Computed values

When MoN2Nb (space group P-31m, no. 162) is calculated with DFT-LDA (remark: doubtful: it includes the strain energy of another functional's geometry), the E_mix (ref. MoN and NbN, both P63/mmc) is -15.28 meV/atom.